First-principles data

r2SCAN predicts that Y6SeS5 [C2/m] has a CIE L* of 87, an a* (CIELAB colour) of -3, a CIELAB yellow-blue coordinate b* of 29 and a C* value in CIELAB color space of 30. r2SCAN+rVV10 gives Cs3Ag2Br7 [I4/mmm] a CIE L* of 29, an a* (CIELAB colour) of 18, a CIELAB yellow-blue coordinate b* of 22 and a C* value in CIELAB color space of 28. r2SCAN predicts that LiPb2PdO6 [P21/c] has a CIE L* of 59, an a* (CIELAB colour) of -4, a CIELAB yellow-blue coordinate b* of -2 and a C* value in CIELAB color space of 5. r2SCAN predicts that Sc4Ge2N [I4/mmm] has a CIE L* of 73, an a* (CIELAB colour) of -1, a CIELAB yellow-blue coordinate b* of 7 and a C* value in CIELAB color space of 7. r2SCAN predicts that Fe2ZnGa [P4/mmm] has a CIE L* of 75, an a* (CIELAB colour) of 1, a CIELAB yellow-blue coordinate b* of 0.00 and a C* value in CIELAB color space of 1. r2SCAN gives NaAg2BiO4 [P4/nmm] a CIE L* of 50, an a* (CIELAB colour) of 4, a CIELAB yellow-blue coordinate b* of -5 and a C* value in CIELAB color space of 7. r2SCAN predicts that CuAu6Al [Cmmm] has a CIE L* of 85, an a* (CIELAB colour) of 0.00, a CIELAB yellow-blue coordinate b* of 12 and a C* value in CIELAB color space of 12. r2SCAN predicts that Nb2NiSi2 [C2/m] has a CIE L* of 77, an a* (CIELAB colour) of 0.00, a CIELAB yellow-blue coordinate b* of 4 and a C* value in CIELAB color space of 4.